PBEsol, quasi-harmonic to first order gives Tb2W2C3 (space group C2/m) a mean linear thermal expansion at 300 K by PBEsol of 5.4 10⁻⁶/K, a mean linear thermal expansion from 300 to 1000 K by PBEsol of 6.3 10⁻⁶/K, a mean Grüneisen parameter at 300 K by PBEsol of 1.25 and a thermal pressure coefficient at 300 K by PBEsol of 2.81 MPa/K. PBEsol, quasi-harmonic to first order gives Ba3Mg3CuHg2 (space group P-62m, hexagonal) a mean linear thermal expansion at 300 K by PBEsol of 24.4 10⁻⁶/K, a mean Grüneisen parameter at 300 K by PBEsol of 1.47 and a thermal pressure coefficient at 300 K by PBEsol of 2.02 MPa/K. PBEsol, quasi-harmonic to first order gives YIr2P2 (space group P-3m1) a mean linear thermal expansion at 300 K by PBEsol of 7.4 10⁻⁶/K, a mean linear thermal expansion from 300 to 1000 K by PBEsol of 8.0 10⁻⁶/K, a mean Grüneisen parameter at 300 K by PBEsol of 1.63 and a thermal pressure coefficient at 300 K by PBEsol of 3.63 MPa/K. PBEsol, quasi-harmonic to first order gives MoH2 (space group P6_3mc, hexagonal) a mean linear thermal expansion at 300 K by PBEsol of 5.3 10⁻⁶/K, a mean linear thermal expansion from 300 to 1000 K by PBEsol of 8.2 10⁻⁶/K and a mean Grüneisen parameter at 300 K by PBEsol of 1.27.